DFT results

[revTPSS] TaRhNi₄ intermetallic (F4̄3m, cubic): N(E) within ~0.4 eV of EF = 1.109 states/eV per atom
[HSE] Ba₃Sr₂In₄ intermetallic (P3̄m1, trigonal), (101̄1) facet, 9.2 Å thick film: computed band gap = 0.00 eV
[r²SCAN] Y₂ZnAl intermetallic (Fm3̄m, cubic), neutral vacancy on the yttrium sublattice (V(Y)), cell size N_atoms = 32: mean outward relaxation of the nearest neighbours around the defect = -0.067 Å, largest displacement of a host atom = 0.097 Å
[HSE] Cu2 Ga2 Se3 Te1 (C2, monoclinic), lead-on-gallium substitution (Pb(Ga)), on 1 of 8 sublattice sites: computed largest gap near EF = 0.478 eV, computed E_LUMO − E_HOMO = 0.000 eV
[HSE] CaAu₃Sn₃ intermetallic (P2₁/m, monoclinic), (010) facet, 9.4 Å thick film: computed band gap = 0.00 eV
[HSE] A15 Mo₃Al (Pm3̄n, cubic), zinc-on-aluminum substitution (Zn(Al)), on 1 of 8 sublattice sites: ΔE_sub = 1.12 eV
[r²SCAN] hafnium gold nitride (HfAuN) (I4/mmm, tetragonal), (100) facet, 5.8 Å thick film: average distance from each atom to its closest neighbor = 2.276 Å, slab thickness d between the centres of the outermost atoms = 3.998 Å, shortest nearest-neighbor distance = 2.016 Å
[DFT-LDA] Ge3 Si3 Sn2 (Amm2, orthorhombic), lead-on-tin substitution (Pb(Sn)), on 1 of 8 sublattice sites (remark: doubtful: it includes the strain energy of another functional's geometry): ΔE_sub = 0.72 eV
[PBEsol+SOC] Heusler MnCu₂In(110) surface, 8.6 Å thick film (remark: doubtful: it includes the strain energy of another functional's geometry): surface energy per unit area = 1.35 J m⁻²
[HSEsol] Mg₃Zr₄ intermetallic (I4/mmm, tetragonal), (101) facet, 9.1 Å thick film (remark: doubtful: it includes the strain energy of another functional's geometry): surface energy per unit area = 1.66 J m⁻²
[AM05] VAl₁₂ intermetallic (Im3̄, cubic), neutral interstitial aluminum (Alᵢ), cell size N_atoms = 52: N(E) within ~0.4 eV of EF = 0.481 states/eV per atom
[r2SCAN+SOC] Al4 Ga4 N7 P1 (Pm, monoclinic), neutral aluminum-on-gallium antisite defect (Al(Ga)) (site 4 of 4), cell size N_atoms = 32: computed largest gap near EF = 0.215 eV, computed E_LUMO − E_HOMO = 0.215 eV
[HSE] Cd4 S1 Se1 Te2 (P4̄m2, tetragonal): computed largest gap near EF = 1.337 eV, computed E_LUMO − E_HOMO = 1.337 eV
[HSE] Pb6S5Te (P2/m), (110) surface, 11.0 Å film: electron affinity χ = 3.83 eV
[r²SCAN] hcp Co (P63/mmc), Zr substituting for Co, 1 in 36: N(E) within ~0.4 eV of EF = 0.851 states/eV per atom, electron spin polarization in an energy window around EF = -66.77 %, highest spin magnetic moment among all atomic sites = 1.898 Bohr magnetons
[GGA-PBEsol] TiMo₅IrAg intermetallic (Pmm2, orthorhombic), cadmium-on-silver substitution (Cd(Ag)), on 1 of 4 sublattice sites: N(E) within ~0.4 eV of EF = 0.992 states/eV per atom
[GGA-PBEsol] Br2 O2 Pb4 S1 (C2/m, monoclinic): harmonic average of the effective mass of holes over crystal directions = 1.251 m₀, polycrystalline shear modulus in the Voigt-Reuss-Hill approximation = 14.91 GPa, Young's modulus (Voigt–Reuss–Hill average) = 38.52 GPa, Poisson's ratio (Voigt–Reuss–Hill average) = 0.292, longitudinal wave velocity of the polycrystalline aggregate = 2.553 km s⁻¹
[HSE] Ti2GaC (R3m), (11-20) surface, 7.6 Å film: vacuum work function = 2.84 eV
[HSE] gallium aluminum arsenide (Ga₃Al₄As₇) (Imm2, orthorhombic), neutral vacancy on the aluminum sublattice (V(Al)) (site 2 of 2), cell size N_atoms = 28 (remark: doubtful: a hybrid seldom loses a moment, so this one has probably kept a false state from its start): computed largest gap near EF = 1.336 eV, computed E_LUMO − E_HOMO = 0.000 eV, total magnetic moment per cell = 0.000 Bohr magnetons, highest spin magnetic moment among all atomic sites = 0.001 Bohr magnetons
[HSE] hafnium molybdenum germanide (Hf₄MoGe₃) (I4/mcm, tetragonal), (101) facet, 11.7 Å thick film: N(E) within ~0.2 eV of EF = 0.410 states/eV per atom
[AM05] Mg₂Sc₂Ag₃Zn intermetallic (P4̄m2, tetragonal), cadmium-on-magnesium substitution (Cd(Mg)), 25% Cd-doped: N(E) within ~0.4 eV of EF = 0.578 states/eV per atom
[PET-OMAD-S+D3(BJ) (machine-learned potential)] Cd2 S2 Se3 Zn3 (Imm2, orthorhombic): bulk modulus B0 = 67 GPa
[r²SCAN] scandium palladium telluride (Sc₂Pd₈Te) (P4/mmm, tetragonal), yttrium-on-scandium substitution (Y(Sc)), on 1 of 6 sublattice sites: ΔE_sub = 0.08 eV
[GGA-PBEsol] C1 Ge2 Sn1 (P6̄m2, hexagonal), neutral vacancy on the carbon sublattice (V(C)), 32-atom supercell, elemental reference states: defect formation energy = -1.15 eV